Computed values

Compound  System  Theory  Remark  Result
bilayer of MoSSe (Se-Mo-S from the bottom) on WSe2 with its upper layer shifted 1/6 of the cell's long diagonal from AbA AcA stacking  sites lettered from the bottom, anions in capitals, strained to a common lattice, AbA BaB is at 1/3  r2SCAN+rVV10  not checked against measurements  energy difference ΔE with respect to the AbA BaB stacking order 45.09 meV per unit cell; vertical separation between the closest atomic planes of neighboring layers 3.616 angstrom; electrostatic potential offset between vacuum plateaus (top minus bottom) -748.9 mV
bilayer of WSSe (S-W-Se from the bottom) on MoSSe (Se-Mo-S from the bottom) midway between AbA BaB and AbA CbC stacking  site letters run upward, cations lowercase and anions uppercase, layers constrained to equal in-plane lattice constants  rev-vdW-DF2  not checked against measurements; sensitive to the choice of valence shells  energy difference ΔE with respect to the AbA BaB stacking order 19.08 meV per unit cell; vertical separation between the closest atomic planes of neighboring layers 3.134 angstrom
bilayer of MoSSe (S-Mo-Se from the bottom) with its upper layer shifted 5/12 of the cell's long diagonal from AbA AcA stacking  sites lettered from the bottom, anions in capitals, AbA BaB is at 1/3  r2SCAN+rVV10  not checked against measurements  energy difference ΔE with respect to the AbA BaB stacking order 9.72 meV per unit cell; vertical separation between the closest atomic planes of neighboring layers 3.244 angstrom; electrostatic potential offset between vacuum plateaus (top minus bottom) 1396.2 mV